First-principles data

With rev-vdW-DF2, we obtain for BuNH2 adsorbed on bare Ru(0001) (coverage 0.99 per nm², intact) a shortest N(adsorbate)-Ru(surface) bond length of 2.21 angstrom.